Computed values

Task: estimate the DFT (r2SCAN) result for Bi3MnS6 in P2_1/m.
Answer: main component Vzz of the EFG tensor at Mn -1.16 ×10²¹ V/m², EFG asymmetry (Mn) 0.45, unsigned quadrupole coupling constant (QCC) of Mn 9.27 MHz and Mn NQR frequency ν_NQR (highest line) 2.68 MHz

Task: estimate the r²SCAN+rVV10 result for FeNbTe3 in P2_1/m.
Answer: main component Vzz of the EFG tensor at Fe -6.81 ×10²¹ V/m², EFG asymmetry (Fe) 0.17, main component Vzz of the EFG tensor at Nb 2.50 ×10²¹ V/m², EFG asymmetry (Nb) 0.45, unsigned quadrupole coupling constant (QCC) of Nb 19.3 MHz and Nb NQR frequency ν_NQR (highest line) 3.16 MHz